Computed values

compound	space group	method	remark	E_form [eV atom⁻¹]
CdGa₂SnAs₄	I-42m	LDA	-	-0.19
NaSbSe₃	C2/m	PET-OMat-S (machine-learned potential)	-	-0.39
Zr₃TaN₄	Pmm2	PET-OMat-S (machine-learned potential)	-	-1.60
Mg5ZnO6	P-3m1	PBEsol	-	-2.53
CdHg2Zn2O5	R3m	r2SCAN	-	-0.92
Fr2LiTl3Cl6	Amm2	r2SCAN+rVV10	-	-1.57
BaSr₂CaS₄	Cmmm	vdW-DF-C09	-	-2.45
fergusonite LuNbO₄	-	optB86b-vdW	doubtful: it includes the strain energy of another functional's geometry	-3.39
BaAu₂Si	Pmmn	mBEEF	-	-0.55
Mg₄ZnTe₅	R3m	AM05	-	-0.72
SnPb₃Se₃Te	R3m	r2SCAN+SOC	-	-0.39
LiSc₂AuO₂Te₂	P-4m2	PBEsol	-	-1.86